DFT results

| crystal | symmetry | theory | result |
|---|---|---|---|
| Ni12 Ti3 Zn1 | P4/mmm, no. 123 | r2SCAN meta-GGA | mean Bader basin volume (Ti) 8.8 Å³; mean Bader basin volume (Ni) 12.0 Å³; mean Bader basin volume (Zn) 10.5 Å³ |
| Ca1 Cd2 Cs3 F9 | P-3m1, no. 164 | r2SCAN meta-GGA | electron density of states mass 0.52 m_e; effective density of conduction states at 300 K 9.5e+18 per cm³; distance to the next conduction band 2.32 eV; hole mass 2.8 m_e; hole density of states mass 11 m_e; effective density of valence states at 300 K 9.6e+20 per cm³ |
| Ni1 O2 Rb3 | P42/mnm, no. 136 | r2SCAN+rVV10 | other spins edge below the valence band top 0.49 eV; other spins edge above the conduction band bottom 0.47 eV |
| In4Ti3Br12 | Cm | HSE06 hybrid DFT | computed band gap 1.72 eV |